Simulation summary

Task: estimate the HSE06 result for Ga on Si's site near the interface of SiO2 on the polar faces of GaN (1.3 Å into the amorphous SiO2 from interface 2, the N face, (000-1), of GaN against SiO2, at a site bonded to 1 N + 3 O) (remark: one site in one model).
Answer: net spin moment (charge state -1) 0.00 μB, length of the Ga atom's shortest bond, to O (charge state -1) 1.755 Å and intrinsic atomic orbital (IAO) charge of the Ga atom (charge state -1) 1.12 e

Q: What does HSE06 give for Co on W's site beside an adatom of H in free-standing monolayer 2H-WSe2 (remark: the spin is unsure; such sites, shapes and spins missed their lab check)?
A: The net spin moment (charge 0) is 2 μB.

Q: What does HSE06 give for interstitial O near the Si(001)/HfO2 interface (0.7 Å into the Si from interface 1, the upper (001) face of Si against HfO2, bonded to 2 Si at charge 0, bonded to 1 Hf + 2 Si at charge -2) (remark: one site in one model)?
A: The net spin moment (charge state 0) is 0.00 μB, the length of the O atom's shortest bond, to Si (charge state 0) is 1.607 Å and the intrinsic atomic orbital (IAO) charge of the O atom (charge state 0) is -0.91 e.

Q: What does HSE06 give for an O vacancy with added H and F near the interface of Si4O5N2 on Si(001) (d_int = 0.3 Å (in a-Si4O5N2, from interface #1)) (remark: one site in one model)?
A: The net spin moment (charge state +2) is 0.00 μB.

Q: What does HSE06 give for near-interface Sn_Ga plus H in an a-Al2O3/a-InGaZnO4 stack (d_int = 2.5 Å (in a-InGaZnO4, from interface #2)) (remark: one site in one model)?
A: The net spin moment (charge state 0) is 0.00 μB.

Task: estimate the HSE06 result for an extra hydrogen atom in an interstitial position near the SiO<sub>2</sub>/SiC(1-100) boundary (4H polytype) (1.8 Å inside a-SiO<sub>2</sub> from interface 2, coordinated by 1 O (q = +1) or 1 C (q = -1)) (remark: one site in one model; its depth differs with its charge).
Answer: net spin moment (charge state -1) 0.00 μB, length of the H atom's shortest bond, to C (charge state -1) 1.102 Å and intrinsic atomic orbital (IAO) charge of the H atom (charge state -1) 0.23 e

Task: estimate the HSE06 result for V_O+H near the interface of Al2O3 and As-terminated In0.5Ga0.5As(001) (2.8 Å into amorphous Al2O3 from interface 1, the upper As-terminated In0.5Ga0.5As(001) face against Al2O3) (remark: one site in one model).
Answer: net spin moment (charge state -1) 0.00 μB, length of the H atom's shortest bond, to Al (charge state -1) 1.657 Å and intrinsic atomic orbital (IAO) charge of the H atom (charge state -1) -0.25 e

Task: estimate the HSE06 result for interstitial H near the interface of HfO2 on GaN(0001) (0.1 Å into the GaN from interface 2, the N face, (000-1), of GaN against HfO2, bonded to 1 N at charge +1, bonded to 2 Hf at charge -1) (remark: one site in one model; the H stays a proton, with its electrons on the stack's own atoms).
Answer: net spin moment (charge state 0) 1 μB, length of the H atom's shortest bond, to N (charge state 0) 1.025 Å, intrinsic atomic orbital (IAO) charge of the H atom (charge state 0) 0.27 e and largest Hirshfeld spin of one atom, on Hf (charge state 0) 0.33 μB

Q: What does r²SCAN+rVV10 give for one HF molecule on free-standing graphene with a four-atom hole (one C and its three neighbours) (activated complex for permeation) (remark: the spin state depends on the k-mesh)?
A: The net spin moment is 2 μB.

Q: What does HSE06 give for interstitial O near the Si(001)/HfSiO4 interface (7.1 Å into the amorphous HfSiO4 from interface 2, the lower (001) face of Si against HfSiO4, bonded to 1 Hf + 1 O at charge 0, bonded to 1 Hf + 1 Si at charge -2) (remark: one site in one model)?
A: The net spin moment (charge state 0) is 0.00 μB, the length of the O atom's shortest bond, to O (charge state 0) is 1.459 Å and the intrinsic atomic orbital (IAO) charge of the O atom (charge state 0) is -0.42 e.

Q: What does HSE06 give for Ta_Hf near the a-HfO2/a-SiO2 interface (0.1 Å deep in the a-HfO2 layer measured from interface 2, bonded to 7 O) (remark: one site in one model)?
A: The net spin moment (charge state +1) is 0.00 μB, the length of the Ta atom's shortest bond, to O (charge state +1) is 1.892 Å and the intrinsic atomic orbital (IAO) charge of the Ta atom (charge state +1) is 1.92 e.

Task: estimate the HSE06 result for a Si vacancy near the interface of SiO2 on Si0.75Ge0.25(110) strained to Si (4.7 Å into the Si0.75Ge0.25 from interface 1, at a site bonded to 1 Ge + 3 Si) (remark: one site in one model).
Answer: net spin moment (charge state -1) 1 μB, shortest distance across the vacancy, Si-Si (charge state -1) 2.76 Å and largest Hirshfeld spin of one atom, on Si (charge state -1) 0.23 μB

Q: What does rev-vdW-DF2 on r²SCAN+rVV10 geometries give for one Cl atom on free-standing pristine graphene (where it lands) (remark: the spin state depends on the k-mesh)?
A: The net spin moment is 0.65 μB.

Task: estimate the HSE06-D3(BJ) on r²SCAN+rVV10 geometries result for one S atom on free-standing monolayer 1H-WSe2 with two Se vacancies, one in each face and as close as they can be (activated complex for permeation) (remark: bonds of the sheet break open).
Answer: net spin moment 2 μB and calculated gap between the filled and empty levels at Γ (in a periodic sheet of 79 atoms) 1.49 eV

Q: What does HSE06 give for an O vacancy with added SH near the a-SiO2/a-InGaZnO4 interface (d_int = 1.3 Å (in a-InGaZnO4, from interface #1)) (remark: one site in one model; the passivant doesn't stay bonded at the defect)?
A: The net spin moment (charge state +3) is 0.00 μB.

Q: What does HSE06 give for an O vacancy with added 2 H near the interface of amorphous Al2O3 on ZnO(11-20) (z = 0.5 Å into ZnO, with z = 0 at interface 1) (remark: one site in one model)?
A: The net spin moment (charge state 0) is 0.00 μB.

Q: What does HSE06 give for a regular Ge-Ge bond plus O near the nitrided-GeO2-on-Ge(001) interface (located in Ge, interface 2 at a distance of 1.1 Å) (remark: one site in one model)?
A: The net spin moment (charge state +1) is 1 μB, the length of the O atom's shortest bond, to Ge (charge state +1) is 1.733 Å, the intrinsic atomic orbital (IAO) charge of the O atom (charge state +1) is -0.81 e and the largest Hirshfeld spin of one atom, on Ge (charge state +1) is 0.45 μB.

Q: What does HSE06 give for vacant O site near the boundary between non-crystalline La2O3 and non-crystalline SiO2 (3.1 Å deep in the a-La2O3 layer measured from interface 1, bonded to 4 La) (remark: one site in one model)?
A: The net spin moment (charge state -2) is 0.00 μB, the shortest distance across the vacancy, La-La (charge state -2) is 3.79 Å and the largest Hirshfeld spin of one atom, on La (charge state -2) is 0.06 μB.

Task: estimate the HSE06 result for an extra hydrogen atom in an interstitial position near the boundary between Al2O3 (amorphous) and In2O3(001) (bixbyite) (0.9 Å into the bixbyite In2O3 from interface 1, bonded to 1 O at charge +1, bonded to 1 Al + 1 In at charge -1) (remark: one site in one model; its depth differs with its charge).
Answer: net spin moment (charge state +1) 0.00 μB, length of the H atom's shortest bond, to O (charge state +1) 0.977 Å and intrinsic atomic orbital (IAO) charge of the H atom (charge state +1) 0.41 e

Task: estimate the HSE06 result for the V_O + 2F defect close to the orthorhombic Hf0.5Zr0.5O2(100)/amorphous SiO2 interface (d_int = 5.7 Å (in a-SiO2, from interface #1)) (remark: one site in one model).
Answer: net spin moment (charge state 0) 0.00 μB

Q: What does HSE06 give for a V_O–H pair near the amorphous Al2O3/β-Ga2O3(-201) heterointerface (at a depth of 3.3 Å inside the β-Ga2O3, measured from interface 1) (remark: one site in one model; the passivant doesn't stay bonded at the defect)?
A: The net spin moment (charge state +2) is 1 μB, the length of the H atom's shortest bond, to O (charge state +2) is 1.007 Å, the intrinsic atomic orbital (IAO) charge of the H atom (charge state +2) is 0.37 e and the largest Hirshfeld spin of one atom, on Ga (charge state +2) is 0.45 μB.

Q: What does HSE06 give for a silicon monovacancy near the interface of SiO2 with the (111) face of silicon (3.8 Å into the Si from interface 2, at a site bonded to 4 Si) (remark: one site in one model)?
A: The net spin moment (charge state -2) is 0.00 μB and the shortest distance across the vacancy, Si-Si (charge state -2) is 2.56 Å.

Q: What does HSE06 give for Zn_Al near the a-Al2O3/a-InGa3Zn2O8 interface (2.0 Å deep in the a-Al2O3 layer measured from interface 2, bonded to 4 O) (remark: one site in one model)?
A: The net spin moment (charge state 0) is 1 μB, the length of the Zn atom's shortest bond, to O (charge state 0) is 1.883 Å, the intrinsic atomic orbital (IAO) charge of the Zn atom (charge state 0) is 1.56 e and the largest Hirshfeld spin of one atom, on O (charge state 0) is 0.69 μB.

Q: What does r²SCAN+rVV10 give for graphene (free-standing) with a divacancy whose 4 rim atoms are N instead of C, plus one Se atom (activated complex for permeation) (remark: the top is no saddle, but the path's highest minimum; the spin state depends on the k-mesh)?
A: The net spin moment is 0.96 μB.